First-principles data

When gaseous MgCl(NEtMe) (name: chloro(ethylmethylamido)magnesium) is calculated with PBE0-D3(BJ)//ωB97X-D3(BJ) (remark: not checked against measurements), the vertical ionization energy is 7.58 eV, the adiabatic IP is 7.33 eV, the electron affinity (adiabatic) is 0.76 eV and the negative-ion vertical detachment energy is 1.59 eV.
We ran HSE06-D3(BJ)//r2SCAN+rVV10 with a ωB97M-V cluster correction on the reaction O-VCl3* + H2O + H2O → O-VCl2(OH)* + HCl + H2O (co-reactant's ligand exchange; following O-H* + VCl4 → O-VCl3* + HCl; the grafted V is bonded to one O and one OH of the surface) on OH-terminated α-cristobalite SiO2(101), 4.9 single SiOH/nm² (1.63 nm² cell) (remark: not checked against measurements) and found that its co-adsorption energy of both molecules before reaction, negative if bound is -1.55 eV, its reaction energy from separated reactants to separated products is -0.01 eV, its reaction energy from separated reactants to adsorbed products, before desorption is -0.62 eV and its total E_des of the two product gases is 0.60 eV.